carbon substituting for oxygen together with added hydrogen near the amorphous Al₂O₃/amorphous InGa₃Zn₂O₈ interface, 1.0 Å into the amorphous InGa3Zn2O8 from interface 1 by HSE06 (remark: one site in one model; includes a wider rearrangement of the stack; not checked against measurements) -> binding energy Eb referenced to an isolated H atom, positive for a bound state, with the defect charge unchanged at 0 2.74 eV